DFT results

YNi2Sb2 [P4/nmm], (100) surface, 8.7 Å film | LDA | density of states within about 0.2 eV of the Fermi level: 0.598 states/eV per atom